Computed values

According to HSE06 on r2SCAN geometries, an O atom (bonded to 2 In and 2 Zn; 3.99 Å from the defect) at interstitial H (charge +1; as a hydroxyl; nearest metals Zn at 2.5 Å, Zn at 2.6 Å, Zn at 2.6 Å, Zn at 2.7 Å and Zn at 2.9 Å) in amorphous indium-zinc oxide (1:2 In:Zn) (remark: such values missed their lab check; a learned potential made the glass) has a NQCC C_Q for ¹⁷O of -2.01 MHz.
At the LAK on r2SCAN geometries level, an O atom (neighbours Ga at 1.83 Å (which has 4 O), Ga at 1.85 Å (4 O), Zn at 1.97 Å (4 O); 3.06 Å from the defect) at an O vacancy (charge +2; the missing O was bonded to 3 Ga; nearest metals Ga at 2.7 Å, Ga at 2.7 Å, Ga at 3.3 Å, Zn at 3.3 Å and Ga at 3.3 Å) in amorphous Ga-Zn oxide (Ga:Zn = 2:1) (remark: such values missed their lab check; a learned potential made the glass) shows a NQCC C_Q for ¹⁷O of 5.27 MHz and an electric field gradient asymmetry parameter of 0.63.